Calculated properties

Calculations on the etch step SOCl2(g) → Cl (on 1 Ga) + SOCl (on 1 As) (SOCl2 breaking its S-Cl bond) on clean GaAs(110) (periodic slab with a lateral area of 1.35 nm²) with rev-vdW-DF2//r2SCAN+rVV10 (remark: not checked against measurements) yield an adsorption energy E_ads before reaction (negative = exothermic) of -0.54 eV and an energy of the product state with respect to the non-interacting reactants of -1.59 eV.
With rev-vdW-DF2//r2SCAN+rVV10, we obtain for the etch step (*GeH)(*Si)2Si(OH) + HCl(g) → (*Si)2SiCl(OH) + *GeH2 (HCl breaking the Si-Ge dimer bond) on Si0.5Ge0.5(100) with an Si-OH and an Ge-H end to every dimer, on alternate sides of the row (site Si initially bonded to O (1.66 Å), Si (2.35 Å), Si (2.37 Å) and Ge (2.47 Å), 1.22 nm² cell) (remark: not checked against measurements; one random arrangement of the alloy) an E_ads before reaction (negative = bound) of -0.46 eV and a reaction energy ΔE_r from the isolated reactants to the product of -0.99 eV.